* a free-standing (001) film of 6 cation layers cut from polar orthorhombic (Pca21) ZrO2, polar axis c, 1×2 cell, with 2 × (OH⁻ added on the positive face and H⁺ added on the negative face), doped with 1 Ge for Zr per 53 Å² cell, dopants in the outermost cation layer at the polarization's positive face: r²SCAN on r²SCAN+rVV10 geometries (remark: the same calculation in r2SCAN+rVV10 missed its lab check) segregation energy from the film's middle (negative if favorable) -1.097 eV per Ge
* M-phase (P21/c) Hf0.5Zr0.5O2 (-111) film with 6 layers of metal ions and vacuum on both sides, Hf and Zr in alternate planes, bare, doped with 1 Ge for Hf per 44 Å² cell, dopants in the outermost cation layer: LDA on r²SCAN+rVV10 geometries (remark: the same calculation in r2SCAN+rVV10 missed its lab check) segregation energy from the film's middle (negative if favorable) -0.544 eV per Ge